According to hybrid DFT (HSE06), a substitutional C impurity at the O site complexed with a substitutional Zr impurity at the Hf site (CO–ZrHf) in monoclinic HfO2 (charge +3, spin 1/2, on the O site with 3 Hf at a mean 2.08 Å, about C1 symmetry, nucleus: Zr with 6 O at 2.01 to 2.22 Å and 1 C at 2.63 Å, part of the defect, 2.63 Å from the atom with the most spin) has a quadrupole interaction constant eQV_zz/h for zirconium-91 of 49.2 MHz, a η_Q of 0.82, an integrated spin magnetization in the atom's Voronoi volume of 0.005 electrons and a d-orbital spin population in the atom's PAW sphere of 0.003 electrons.

At the DFT (r2SCAN) level, Nb self-diffusion along the Σ3 (112)[1-10] symmetric tilt grain boundary in bcc Nb (remark: this method missed its lab check; may depend on the cell's width) shows a migration energy of the Nb self-interstitial atom (SIA) in the [1-10] direction of 1.04 eV.

According to r2SCAN+rVV10, polar orthorhombic (Pca21) Hf0.75Zr0.25O2 with Gd on 6.25% of the cation sites and compensating vacancies on 1.56% of the O sites (stress-free, one quasi-random Hf23Zr7Gd2O63 cell) has an average transverse effective charge Z*_T of Gd of 4.03 e, an average transverse effective charge Z*_T of Hf of 5.19 e, an average transverse effective charge Z*_T of Zr of 5.29 e and an average transverse effective charge Z*_T of O of -2.61 e.

According to ωB97M-V//r2SCAN+rVV10, the reaction Ga* + 3 F* + HCOOH(g) → GaF2(HCOO)(g) + HF(g) at the added Ga atom (originally bonded to 6 F) on GaF3(01-12) with one added GaF3 unit (2.01 nm² cell) (remark: r2SCAN+rVV10 missed its lab check on which materials etch) has a ΔE_rxn per atom removed (overall reaction) of 2.36 eV.

At the rev-vdW-DF2 level, HCHO* → HCO* + H* on Ru(0001) with 1.3 2,4-dimethylpentadienyl ligands per nm² preadsorbed (1.59 nm² cell, dmpd: 2,4-dimethylpentadienyl) shows a r(C···H) of the scissile bond in the transition structure of 1.54 angstrom, a magnitude of the TS imaginary frequency with the slab atoms held fixed of 687 cm^-1, a net adsorbate charge at the transition state from Bader analysis of -0.66 e and a zero-point energy contribution to the forward activation barrier of -0.15 eV.

According to HISS, a Ga dangling bond (backed by three N) near the interface of SiO2 on the polar faces of GaN (0.7 Å into the GaN from interface 1, the Ga face, (0001), of GaN against SiO2, total charge 0, reaction: among the atoms of Ga-H + HF, a step that breaks Ga-H and F-H and forms Ga-F, Ga-H and H-H) (remark: one path at one site in one model; a more direct path may be much lower; an end point may not be fully relaxed; r2SCAN's zero-point terms may not suit the hybrids; not checked against measurements) has an energy at the top of the reaction barrier, taking the isolated uncharged passivated site plus HF in vacuum as zero of -0.39 eV.

At the r2SCAN on r2SCAN+rVV10 geometries level, a C atom (in C6H14N; bonded to H, N and 2 C; one of 2 alike) of the adsorbed product of the step SiH3(NiPr2) → SiH3* + NiPr2* on clean Ge(100)-p(2×2) with buckled dimers (coverage = 0.78/nm2) (remark: the product may have lower forms) shows an atoms-in-molecules (AIM) charge on C in the ground state of 0.45 e, a Bader atomic charge q(C) in the core-hole final state, hole charge counted of -0.72 e and an adsorbate's uptake of Bader electrons in response to core ionisation (overstates the charge transfer) of 0.21.

At the binary-encounter-Bethe (BEB) theory on G0W0 levels//ωB97X-D3(BJ) level, gaseous AuF (name: gold monofluoride) (remark: not checked against measurements) shows a σ_max (total electron-impact ionization) of 7.93 Å² and a position of the maximum in the electron ionisation cross-section of 88 eV.

According to hybrid DFT (HSE06), a substitutional Ni impurity at the Y site (NiY) in bixbyite Y2O3 (at the Y site with 6 O neighbors (average distance 2.28 Å), spin moment 1 μB in the 0 charge state and 2 μB in the -1 charge state) (remark: the host also self-traps holes; such energies were too low in their lab check) has an E_abs for hole photoemission to the valence band from q = 0 (vertical) of 2.79 eV.

At the PBEsol on HSE06 geometries level, an O vacancy with 2 N in place of 2 O beside it (charge +2; 0.6 Å into the amorphous Al2O3 from the interface; nearest its centre are N at 0.5 Å, N at 1.1 Å and Al at 1.8 Å) in a stack of amorphous Al2O3 on amorphous InGaZnO4 (remark: atoms' shifts narrowly missed their lab check; one small model of the interface; includes a wider rearrangement of the stack; an unsure alignment; atoms move off their sites) shows an initial-state Al 2p binding energy shift due to the defect, for a single atom 1.8 Å from the defect centre of 0.06 eV, an initial-state Al 2p binding energy shift due to the defect, for a single atom 2.0 Å from the defect centre of 0.01 eV, an initial-state In 3d binding energy shift due to the defect, for a single atom 2.5 Å from the defect centre of 0.05 eV, an initial-state O 1s BE shift due to the defect for the atom with the lower of 2 distinct values 2.6 Å from its center of 0.08 eV, an initial-state contribution to the defect-induced O 1s binding-energy shift ΔE_B of an individual atom 2.6 Å from the defect center (algebraically higher of 2 distinct shifts at that distance) of 0.50 eV and an initial-state Zn 2p binding energy shift due to the defect, for a single atom 2.6 Å from the defect centre of -0.07 eV.

At the RPBE//rev-vdW-DF2 level, the reaction SiH3Cl* → SiH2Cl* + H* on Si-terminated MnP-type RhSi(011) (axes b < a < c) precovered with 4.4 PF3 per nm² (surface cell area 1.58 nm²) (remark: not checked against measurements; an adsorbed state may be short-lived) shows a reaction energy with each species adsorbed separately of 0.43 eV.

At the harmonic transition-state theory on rev-vdW-DF2 level, the reaction HI* → H* + I* on Ir(111) precovered with 5.8 I per nm² (1.03 nm² cell) (remark: this method missed its lab check on clean surfaces' barriers) shows a log10 of the rate constant of the forward reaction in s⁻¹ at 200 °C of 11.5, a log10 of the rate constant of the forward reaction in s⁻¹ at 300 °C of 11.8, a log10 of the rate constant of the forward reaction in s⁻¹ at 400 °C of 12.0 and a log10 of the reverse rate constant in s⁻¹ at 300 °C, per site at unit coverages of 4.9.